Calculated properties

a single Rh adatom at a B step (with a triangular microfacet) of Ag(111); transition-state theory on RPBE with r2SCAN+rVV10's prefactor (remark: the same calculation in r2SCAN+rVV10 missed its lab check on barriers; the adatom is metastable, as it's lower once it enters or rearranges the surface); rate constant k(25 °C) per path for descent of the step by hopping 39 s⁻¹; rate constant k(100 °C) per path for descent of the step by hopping 5500 s⁻¹; rate constant k(250 °C) per path for descent of the step by hopping 1.6e+06 s⁻¹; rate constant k(400 °C) per path for descent of the step by hopping 3.6e+07 s⁻¹
isolated Pd adatom at the A-type step (square microfacet) of Rh(111); transition-state theory on r2SCAN+rVV10 with PBEsol's prefactor (remark: this method missed its lab check on barriers; the slab's magnetism may be an artefact); rate constant k(25 °C) per path for descent of the step by hopping 260 s⁻¹; rate constant k(100 °C) per path for descent of the step by hopping 24000 s⁻¹; rate constant k(250 °C) per path for descent of the step by hopping 4.3e+06 s⁻¹; rate constant k(400 °C) per path for descent of the step by hopping 7.6e+07 s⁻¹
isolated Ag adatom at the B-type step (triangular microfacet) on Al(111); transition-state theory on RPBE with r2SCAN+rVV10's prefactor (remark: the same calculation in r2SCAN+rVV10 missed its lab check on barriers; only a scale, as the barrier is under 3 kT); rate constant k(250 °C) per path for descent of the step by hopping 1.2e+11 s⁻¹; rate constant k(400 °C) per path for descent of the step by hopping 2.2e+11 s⁻¹
lone Zn adatom at a step of Mo(110) whose edge runs along a close-packed row; transition-state theory on r2SCAN+rVV10 (remark: this method missed its lab check on barriers; the slab's magnetism may be an artefact); rate constant k(25 °C) per path for descent of the step by hopping 6400 s⁻¹; rate constant k(100 °C) per path for descent of the step by hopping 340000 s⁻¹; rate constant k(250 °C) per path for descent of the step by hopping 3.3e+07 s⁻¹; rate constant k(400 °C) per path for descent of the step by hopping 4.1e+08 s⁻¹
isolated Al adatom at the A-type step (square microfacet) of Zn(0001); transition-state theory on r2SCAN+rVV10 (remark: this method missed its lab check on barriers; the search for paths was incomplete; the adatom is metastable, as it's lower once it enters or rearranges the surface; a saddle lies slightly off the traced path; only a scale, as the barrier is under 3 kT); rate constant k(400 °C) per path for descent of the step by hopping 1.9e+11 s⁻¹
isolated Zn adatom at the B-type step (triangular microfacet) on Cu(111); transition-state theory on PBEsol with r2SCAN+rVV10's prefactor (remark: the same calculation in r2SCAN+rVV10 missed its lab check on barriers); rate constant k(25 °C) per path for descent of the step by hopping 4.2e+07 s⁻¹; rate constant k(100 °C) per path for descent of the step by hopping 3.7e+08 s⁻¹; rate constant k(250 °C) per path for descent of the step by hopping 4.4e+09 s⁻¹; rate constant k(400 °C) per path for descent of the step by hopping 1.7e+10 s⁻¹
a single Ni adatom at a B step (with a triangular microfacet) of Hf(0001); transition-state theory on r2SCAN+rVV10 with PBEsol's prefactor (remark: this method missed its lab check on barriers; the slab's magnetism may be an artefact); rate constant k(25 °C) per path for descent of the step by hopping 5.3e-12 s⁻¹; rate constant k(100 °C) per path for descent of the step by hopping 3.2e-07 s⁻¹; rate constant k(250 °C) per path for descent of the step by hopping 0.092 s⁻¹; rate constant k(400 °C) per path for descent of the step by hopping 98 s⁻¹
isolated Ti adatom at the A-type step (square microfacet) of Pt(111); transition-state theory on PBEsol (remark: the same calculation in r2SCAN+rVV10 missed its lab check on barriers); rate constant k(25 °C) per path for descent of the step by hopping 0.019 s⁻¹; rate constant k(100 °C) per path for descent of the step by hopping 14 s⁻¹; rate constant k(250 °C) per path for descent of the step by hopping 26000 s⁻¹; rate constant k(400 °C) per path for descent of the step by hopping 1.7e+06 s⁻¹